With r²SCAN+rVV10, we obtain for Li2Sn2Te3 (R-3m) a shear modulus of 24 GPa and a Young's modulus of 59 GPa.
Calculations on PbSb2Te4 (R-3m) with r²SCAN+rVV10 yield a shear modulus of 22 GPa and a Young's modulus of 54 GPa.